Computed values

[HSE06 (partly with r2SCAN force constants) + T-matrix and Boltzmann transport] Mg1 O1, cadmium incorporated on the magnesium sublattice (CdMg), neutral defects, 1 × 10²⁰ cm⁻³, 300 K, RTA (remark: the same calculation in r2SCAN missed its lab check): phonon frequency at 50% cumulative lattice thermal conductivity = 6.8 THz, phonon mean free path at 50% cumulative thermal conductivity = 25 nm
[transition-state theory on HSE06-D3(BJ)//r2SCAN+rVV10] amorphous TiO2 surface with an OH density of 4.1 nm⁻², reaction Ru(tmm)(CO)3 → Ru(tmm)(CO)2* + CO (Ru(tmm)(CO)3 = tricarbonyl(trimethylenemethane)ruthenium) at a full inhibitor layer of acetic acid (bound by AcOH + OH* → C2H3O2* + H2O; 4.1 per nm²), lateral cell area 1.46 nm², under 10 Pa of gas (remark: not checked against measurements; an unconfirmed saddle; one patch of a glass that a learned potential made; with estimated vibrations): E_a(from adsorbed state, 250 °C) in the Arrhenius rate law = 1.91 eV, decadic logarithm of the rate coefficient in s⁻¹ for reaction out of the adsorbed state at 250 °C = -5.7, log k_b (base 10, backward reaction, s⁻¹) at 250 °C = 8.7, log10 of the reactive sticking coefficient at 250 °C = -15.7
[r2SCAN meta-GGA] amorphous In-Ga-Zn oxide (In:Ga:Zn = 1:4:1), Ga atom (bonded to 4 O; 3.32 Å from the defect) at an O vacancy (charge 0; the missing O was bonded to 1 In and 2 Ga; nearest metals Ga at 1.6 Å, Ga at 1.7 Å, In at 2.0 Å, Ga at 3.0 Å and Ga at 3.3 Å) (remark: not checked against measurements; a learned potential made the glass; with the core hole its sign may differ): Ga 1s binding energy shift in the initial-state approximation, relative to the Ga mean in the pristine film = 0.11 eV, Ga 1s BE shift (initial state only, same atom, defective minus pristine) = -0.01 eV
[HSE06 hybrid DFT] Si, copper interstitial defect (Cu_i), lowest-energy configuration for each charge state (remark: a charge isn't stable at this strain): strain-induced shift in formation energy under +2% in-plane biaxial strain on (001), charge state q = 0 = -133 meV
[scalar-relativistic r2SCAN] an isolated pair of neutral Os and Pt atoms, lowest electronic state found: energy of the next electron configuration found above the lowest at 0.5 Å separation = 0.27 eV, energy of the next electron configuration found above the lowest at 0.6 Å separation = 0.30 eV, energy of the next electron configuration found above the lowest at 0.7 Å separation = 0.03 eV, energy of the next electron configuration found above the lowest at 0.8 Å separation = 0.23 eV, energy of the next electron configuration found above the lowest at 0.9 Å separation = 0.28 eV, energy of the next electron configuration found above the lowest at 1 Å separation = 0.06 eV
[rev-vdW-DF2] CCO on Ir(211): shortest C-Ir distance (adsorbate C, surface Ir) = 2.03 Å, C-C bond length of the adsorbed species = 1.49 Å, adsorbate C–O bond length = 1.21 Å
[rev-vdW-DF2] solid Pt(C8H5F3NO)2 (C8H5F3NO has SMILES [O-]C(=Cc1ccccn1)C(F)(F)F), molecular crystal, space group P-1, 2 formula units per primitive cell: mean Pt–O bond distance = 1.998 Å, mean Pt–N bond distance = 2.061 Å, shortest intermolecular carbon–hydrogen contact distance = 2.56 Å, shortest intermolecular fluorine–hydrogen contact distance = 2.34 Å, nearest C–C distance between neighbouring molecules = 3.52 Å, shortest intermolecular platinum–carbon contact distance = 3.38 Å
[r2SCAN+rVV10//rev-vdW-DF2] H atom adsorbed on the Rh(111) surface (remark: the same calculation in rev-vdW-DF2 missed its lab check; the slab's lower magnetic state isn't used): ΔE_form, H2(g) reference = -0.64 eV